First-principles data

With GGA-PBEsol, we obtain for a free-standing 2D crystal of GaInTe$_2$ (remark: doubtful) a VBM depth below vacuum of 5.28 eV. Calculations on a free-standing 2D crystal of Ge$_2$SSe (+4.8% equibiaxial in-plane strain) with GGA-PBE yield a VBM depth below vacuum of 5.26 eV. Calculations on a free-standing 2D crystal of Bi$_4$PbSnTe$_8$ with r²SCAN (remark: doubtful) yield a VBM depth below vacuum of 5.44 eV. Calculations on a free-standing 2D crystal of SnSSe (-0.75% in-plane uniaxial strain perpendicular to the shortest lattice vector) with HSE06@PBE (remark: doubtful) yield a VBM depth below vacuum of 6.82 eV.